DFT results

At the DD-r2SCANH level, tetragonal LiBSe₂ [#122] (-1.5% [001] uniaxial strain, lateral dimensions fixed) shows a calculated electronic band gap of 3.20 eV.